Bi2MgSnO6 [P21/c] | r2SCAN, harmonic | lowest optical phonon at Γ (negative if imaginary) by r2SCAN: 48 cm⁻¹ | highest phonon at Γ without the LO shift by r2SCAN: 611 cm⁻¹ | lowest phonon among the waves that double the cell (negative if imaginary) by r2SCAN: 31 cm⁻¹ | most imaginary phonon (negative, or 0 if there is none) by r2SCAN: 0 cm⁻¹ | top of the phonon spectrum by r2SCAN: 622 cm⁻¹ | mean phonon frequency by r2SCAN: 296 cm⁻¹
FeSn4 [P4/mmm] | DFT (r2SCAN) | formation energy: 0.14 eV per atom
AgCdAlTe3 [Cm] | r2SCANh | volume: 32.1 Å³ per atom
TbTeBr [Pmmn] | DFT (r2SCAN) | volume: 36.5 Å³ per atom
Be2InSbN4 [Pmn21] | DFT (r2SCAN) | lattice thermal conductivity along a at 300 K by the Boltzmann equation in r2SCAN: 12.24 W/(m K) | lattice thermal conductivity along b at 300 K by the Boltzmann equation in r2SCAN: 9.85 W/(m K) | lattice thermal conductivity along c at 300 K by the Boltzmann equation in r2SCAN: 13.36 W/(m K) | free path beyond which half of the heat is carried at 300 K by the Boltzmann equation in r2SCAN: 90.0 nm | mean lattice thermal conductivity with one isotope of each element at 300 K by the Boltzmann equation in r2SCAN: 11.90 W/(m K) | share of the heat-carrying phonons' scattering that is by four-phonon collisions at 300 K by the Boltzmann equation in r2SCAN: 3.6 %
Ti2GaN [P63/mmc] | r2SCAN+rVV10 | shear modulus: 124 GPa | Young's modulus: 300 GPa
MgV2O5 [Cmcm] | r2SCAN with the gap of HSE06, with independent particles | film's extinction coefficient k at 248 nm: 0.15 | film's refractive index n at 248 nm: 2.11
SrAl2Ge2 [P-3m1] | DFT (r2SCAN) | volume: 23.1 Å³ per atom
Re7Ni9 [I4/mmm] | DFT (r2SCAN) (remark: the magnetic order is undecided) | net magnetic moment: 0.16 μB per atom
CdZn3Se4 [Pmn21], temperature: 600, bands: hse06, carriers: holes, doping: 19 | phonons at Γ and the response to a field (r2SCAN) | static permittivity, as AMSET was given it: 9.5 | polar phonon's effective energy: 29 meV
Ba8In8O19 [Cm] | r2SCANh | static dielectric constant: 15.1
HfH2Te [R3m] | r2SCAN+rVV10 | calculated band gap: 0.50 eV
KNaGdTaO5 [P4/nmm] | DFT (r2SCAN) | shear modulus: 43 GPa | Young's modulus: 110 GPa
Fe5Sn2B [I4/mcm] | DFT (r2SCAN) | formation energy: 0.18 eV per atom
Y2TiN3 [I4/mmm] | DFT (r2SCAN) | bulk modulus: 181 GPa
Ti4CoAg [P4/mmm] | DFT (r2SCAN) | formation energy: -0.16 eV per atom
Nd2NiAl4Ge2 [I4/mmm] | DFT (r2SCAN) | formation energy: -0.69 eV per atom
Sr2Mn2O5 [Pbam] | r2SCAN+U | calculated least direct gap: 1.97 eV | calculated band gap with spin-orbit coupling: 1.97 eV
SrWN3 [C2/m], (110) surface | DFT (r2SCAN) | surface energy: 0.97 J/m²
CrV2Te4 [Cm] | DFT (r2SCAN) | volume: 24.8 Å³ per atom
kesterite Ag2ZnSiSe4 | G0W0 from r2SCAN | complexity factor of the electrons by G0W0: 1 | electron mass by G0W0, in the lightest direction: 0.15 mₑ | electron mass by G0W0, in the heaviest direction: 0.15 mₑ | assured complexity factor of the electrons by G0W0: 1 | assured density-of-states mass of the electrons by G0W0: 0.14 mₑ
Sc3Ga5O12 [Ia-3d] | HSE06+D3 | net magnetic moment: 0.00 μB per atom
ScB3O6 [C2] | DFT (r2SCAN) | largest coupling of a longitudinal thickness vibration: 11.6 % | largest longitudinal piezoelectric stress coefficient: 1.05 C/m² | largest transverse coefficient e31,f of a clamped film: 1.24 C/m² | largest longitudinal piezoelectric voltage coefficient: 359.1 mV m/N | hydrostatic piezoelectric coefficient: 18.8 pC/N
Ta2Si [I4/mcm] | r2SCAN with the coupling to phonons | Sommerfeld coefficient γ in r2SCAN: 4.67 mJ/(mol K²)